At the r²SCAN level, Sc5Pt4In in P4/mmm shows a 5p orbital population per In atom (occupied states) of 2.5 and a barycentre of the filled part of the In 5p band referenced to the Fermi energy of -2.59 eV.
According to r²SCAN, Sc2ZnAs in Amm2 has a 4p orbital population per As atom (occupied states) of 4.2 and a barycentre of the filled part of the As 4p band referenced to the Fermi energy of -3.68 eV.
According to r²SCAN, LaRh₄Ga₆ in P6̄m2, No. 187 has a 5d orbital population per La atom (occupied states) of 2.0, a barycentre of the filled part of the La 5d band referenced to the Fermi energy of -2.64 eV, a 4f orbital population per La atom (occupied states) of 0.2, a barycentre of the filled part of the La 4f band referenced to the Fermi energy of -1.63 eV, a 4d orbital population per Rh atom (occupied states) of 8.4 and a barycentre of the filled part of the Rh 4d band referenced to the Fermi energy of -2.54 eV.
At the r²SCAN+rVV10 level, C₁₂H₂₄Br₂CaN₆O₇ in C2, No. 5 shows a 1s orbital population per H atom (occupied states) of 0.5, a band center ε_1s − E_VBM of occupied H states of -6.70 eV, a 4p orbital population per Br atom (occupied states) of 5.6 and a band center ε_4p − E_VBM of occupied Br states of -1.19 eV.
According to r²SCAN+rVV10, NpSe₂Br₂ in C2/m, No. 12 has a 6d orbital population per Np atom (occupied states) of 2.2, a 5f orbital population per Np atom (occupied states) of 4.0, a band center ε_5f − E_VBM of occupied Np states of -0.67 eV, a 4p orbital population per Se atom (occupied states) of 4.1, a band center ε_4p − E_VBM of occupied Se states of -2.37 eV and a 4p orbital population per Br atom (occupied states) of 5.2.
According to r²SCAN+rVV10, Rb₄La₃NpSe₈ in R3̄m, No. 166 has a 5f orbital population per Np atom (occupied states) of 4.2, a band center ε_5f − E_VBM of occupied Np states of -0.37 eV, a 4p orbital population per Se atom (occupied states) of 4.8 and a band center ε_4p − E_VBM of occupied Se states of -2.29 eV.
At the r²SCAN level, RhPdSi in F-43m shows a 4d orbital population per Rh atom (occupied states) of 8.5, a barycentre of the filled part of the Rh 4d band referenced to the Fermi energy of -2.59 eV, a 4d orbital population per Pd atom (occupied states) of 9.2, a barycentre of the filled part of the Pd 4d band referenced to the Fermi energy of -3.72 eV, a 3p orbital population per Si atom (occupied states) of 2.6 and a barycentre of the filled part of the Si 3p band referenced to the Fermi energy of -4.38 eV.
According to r²SCAN, YPd₄Sn₆ in I4̄2m, No. 121 has a 4d orbital population per Y atom (occupied states) of 1.9, a barycentre of the filled part of the Y 4d band referenced to the Fermi energy of -2.72 eV, a 4d orbital population per Pd atom (occupied states) of 9.3, a barycentre of the filled part of the Pd 4d band referenced to the Fermi energy of -3.90 eV, a 5s orbital population per Sn atom (occupied states) of 1.5 and a barycentre of the filled part of the Sn 5s band referenced to the Fermi energy of -7.62 eV.
According to r²SCAN+rVV10, La4IrAsSe2 in P2/m has a 5d orbital population per La atom (occupied states) of 2.0, a barycentre of the filled part of the La 5d band referenced to the Fermi energy of -2.98 eV, a 4f orbital population per La atom (occupied states) of 0.2, a barycentre of the filled part of the La 4f band referenced to the Fermi energy of -2.43 eV, a 5d orbital population per Ir atom (occupied states) of 8.0 and a barycentre of the filled part of the Ir 5d band referenced to the Fermi energy of -2.70 eV.
According to r²SCAN+rVV10, Rb₅Nb₂S₄Cl₉ in Immm, No. 71 has a 4p orbital population per Rb atom (occupied states) of 6.0, a band center ε_4p − E_VBM of occupied Rb states of -10.32 eV, a 4d orbital population per Nb atom (occupied states) of 3.8, a 3p orbital population per S atom (occupied states) of 4.2, a 3p orbital population per Cl atom (occupied states) of 5.6 and a band center ε_3p − E_VBM of occupied Cl states of -2.87 eV.
At the r²SCAN level, CaPdCu₂Ga₄ in R3̄m, No. 166 shows a 4p orbital population per Ga atom (occupied states) of 2.4 and a barycentre of the filled part of the Ga 4p band referenced to the Fermi energy of -3.39 eV.
At the r²SCAN level, ScRuSn in P4/nmm, No. 129 shows a 5p orbital population per Sn atom (occupied states) of 3.0 and a barycentre of the filled part of the Sn 5p band referenced to the Fermi energy of -2.81 eV.
According to r²SCAN, CaNbF₆ in P1̄, No. 2 has a 4d orbital population per Nb atom (occupied states) of 2.5, a band center ε_4d − E_VBM of occupied Nb states of -5.80 eV, a 2p orbital population per F atom (occupied states) of 5.6 and a band center ε_2p − E_VBM of occupied F states of -6.64 eV.
At the r²SCAN+rVV10 level, RbPuTe₂ in R3̄m, No. 166 shows a 4p orbital population per Rb atom (occupied states) of 6.0, a band center ε_4p − E_VBM of occupied Rb states of -11.86 eV, a 6d orbital population per Pu atom (occupied states) of 2.1, a 5f orbital population per Pu atom (occupied states) of 5.3, a band center ε_5f − E_VBM of occupied Pu states of -1.26 eV and a 5s orbital population per Te atom (occupied states) of 1.7.
According to r²SCAN, Hf4Co2Zn5 in P2/m has a 5d orbital population per Hf atom (occupied states) of 3.5, a barycentre of the filled part of the Hf 5d band referenced to the Fermi energy of -2.29 eV, a 3d orbital population per Co atom (occupied states) of 7.9, a barycentre of the filled part of the Co 3d band referenced to the Fermi energy of -2.21 eV, a 3d orbital population per Zn atom (occupied states) of 9.9 and a barycentre of the filled part of the Zn 3d band referenced to the Fermi energy of -7.34 eV.
At the r²SCAN level, Ca₂NiPd₃Sn₄ in P4̄m2, No. 115 shows a 3d orbital population per Ni atom (occupied states) of 9.0, a barycentre of the filled part of the Ni 3d band referenced to the Fermi energy of -1.59 eV, a 4d orbital population per Pd atom (occupied states) of 9.4, a barycentre of the filled part of the Pd 4d band referenced to the Fermi energy of -3.47 eV, a 5s orbital population per Sn atom (occupied states) of 1.5 and a barycentre of the filled part of the Sn 5s band referenced to the Fermi energy of -7.65 eV.
At the r²SCAN level, Sc₆Au₅In in Immm, No. 71 shows a 3d orbital population per Sc atom (occupied states) of 1.8, a barycentre of the filled part of the Sc 3d band referenced to the Fermi energy of -2.35 eV, a 5d orbital population per Au atom (occupied states) of 9.6, a barycentre of the filled part of the Au 5d band referenced to the Fermi energy of -5.22 eV, a 5s orbital population per In atom (occupied states) of 1.3 and a barycentre of the filled part of the In 5s band referenced to the Fermi energy of -6.15 eV.
According to r²SCAN, Ni₁₇S₁₈ in R3̄m, No. 166 has a 3d orbital population per Ni atom (occupied states) of 8.5, a barycentre of the filled part of the Ni 3d band referenced to the Fermi energy of -2.48 eV, a 3p orbital population per S atom (occupied states) of 4.8 and a barycentre of the filled part of the S 3p band referenced to the Fermi energy of -4.03 eV.
At the r²SCAN level, zircon-type BiVO₄ shows a 2p orbital population per O atom (occupied states) of 4.9 and a band center ε_2p − E_VBM of occupied O states of -2.45 eV.
At the r²SCAN level, BaCaAu2In in I-4m2 shows a 5p orbital population per Ba atom (occupied states) of 6.0, a barycentre of the filled part of the Ba 5p band referenced to the Fermi energy of -14.09 eV, a 5d orbital population per Au atom (occupied states) of 9.8, a barycentre of the filled part of the Au 5d band referenced to the Fermi energy of -4.69 eV, a 5s orbital population per In atom (occupied states) of 1.6 and a barycentre of the filled part of the In 5s band referenced to the Fermi energy of -5.35 eV.
At the r²SCAN+rVV10 level, RbYSnTe3 in P21/m shows a 5s orbital population per Te atom (occupied states) of 1.8, a band center ε_5s − E_VBM of occupied Te states of -10.69 eV, a 5p orbital population per Te atom (occupied states) of 4.6 and a band center ε_5p − E_VBM of occupied Te states of -2.09 eV.
According to r²SCAN+rVV10, C₈H₁₀Br₃NO₈Pb in P1̄, No. 2 has a 2p orbital population per N atom (occupied states) of 4.1, a band center ε_2p − E_VBM of occupied N states of -5.82 eV, a 1s orbital population per H atom (occupied states) of 0.4, a band center ε_1s − E_VBM of occupied H states of -8.24 eV, a 6s orbital population per Pb atom (occupied states) of 1.9 and a band center ε_6s − E_VBM of occupied Pb states of -6.30 eV.
At the r²SCAN level, Y₂Au₃Ga₅ in P4̄m2, No. 115 shows a 4p orbital population per Ga atom (occupied states) of 2.4 and a barycentre of the filled part of the Ga 4p band referenced to the Fermi energy of -3.61 eV.
According to r²SCAN, Ti₉Zn₂Ga in P4/mmm, No. 123 has a 3d orbital population per Ti atom (occupied states) of 3.0, a barycentre of the filled part of the Ti 3d band referenced to the Fermi energy of -1.19 eV, a 3d orbital population per Zn atom (occupied states) of 9.9, a barycentre of the filled part of the Zn 3d band referenced to the Fermi energy of -6.99 eV, a 4s orbital population per Ga atom (occupied states) of 1.2 and a barycentre of the filled part of the Ga 4s band referenced to the Fermi energy of -7.00 eV.
At the r²SCAN+U level, Ba₂Mn₃(SeO₃)₆ in P2₁/c, No. 14 shows a 5p orbital population per Ba atom (occupied states) of 5.9, a band center ε_5p − E_VBM of occupied Ba states of -11.14 eV, a 3d orbital population per Mn atom (occupied states) of 5.0, a band center ε_3d − E_VBM of occupied Mn states of -3.32 eV, a 4p orbital population per Se atom (occupied states) of 2.1 and a band center ε_4p − E_VBM of occupied Se states of -5.63 eV.
According to r²SCAN+rVV10, K₂LiCaBr₅ in Cmc2₁, No. 36 has a 3p orbital population per K atom (occupied states) of 6.0, a band center ε_3p − E_VBM of occupied K states of -11.68 eV, a 4p orbital population per Br atom (occupied states) of 5.7 and a band center ε_4p − E_VBM of occupied Br states of -1.07 eV.
According to r²SCAN+rVV10, CsPrHgSe₃ in Cmcm, No. 63 has a 5p orbital population per Cs atom (occupied states) of 6.0, a band center ε_5p − E_VBM of occupied Cs states of -7.92 eV, a 5d orbital population per Pr atom (occupied states) of 1.9, a 5d orbital population per Hg atom (occupied states) of 9.9, a band center ε_5d − E_VBM of occupied Hg states of -6.57 eV and a 4p orbital population per Se atom (occupied states) of 4.9.
At the r²SCAN level, Cu₂NiO₂ in C2/c, No. 15 shows a 3d orbital population per Cu atom (occupied states) of 9.6, a band center ε_3d − E_VBM of occupied Cu states of -2.20 eV, a 3d orbital population per Ni atom (occupied states) of 8.3, a band center ε_3d − E_VBM of occupied Ni states of -2.72 eV, a 2p orbital population per O atom (occupied states) of 5.2 and a band center ε_2p − E_VBM of occupied O states of -5.33 eV.
At the r²SCAN level, PdGaSi in F4̄3m, No. 216 shows a 3p orbital population per Si atom (occupied states) of 2.6 and a barycentre of the filled part of the Si 3p band referenced to the Fermi energy of -3.71 eV.
According to r²SCAN+U, Fr₂TlVF₆ in R3̄m, No. 166 has a 6s orbital population per Tl atom (occupied states) of 1.9, a band center ε_6s − E_VBM of occupied Tl states of -3.87 eV, a 6p orbital population per Tl atom (occupied states) of 0.5, a band center ε_6p − E_VBM of occupied Tl states of -5.83 eV, a 3d orbital population per V atom (occupied states) of 2.9 and a band center ε_3d − E_VBM of occupied V states of -2.24 eV.
According to r²SCAN, RhSn in P6/mmm, No. 191 has a 4d orbital population per Rh atom (occupied states) of 8.4, a barycentre of the filled part of the Rh 4d band referenced to the Fermi energy of -2.66 eV, a 5s orbital population per Sn atom (occupied states) of 1.4, a barycentre of the filled part of the Sn 5s band referenced to the Fermi energy of -7.90 eV, a 5p orbital population per Sn atom (occupied states) of 2.4 and a barycentre of the filled part of the Sn 5p band referenced to the Fermi energy of -3.66 eV.
According to r²SCAN, ScCo2Al in Pmma has a 3d orbital population per Sc atom (occupied states) of 1.9, a barycentre of the filled part of the Sc 3d band referenced to the Fermi energy of -2.08 eV, a 3d orbital population per Co atom (occupied states) of 7.8, a barycentre of the filled part of the Co 3d band referenced to the Fermi energy of -2.72 eV, a 3p orbital population per Al atom (occupied states) of 2.6 and a barycentre of the filled part of the Al 3p band referenced to the Fermi energy of -2.98 eV.